Simulation summary

Formula, Space group, Case, Functional, Surface energy [J/m²]
RbSb(010) surface, "P2₁/c, No. 14", 14.3 Å slab, SevenNet-0 (machine-learned potential), 0.19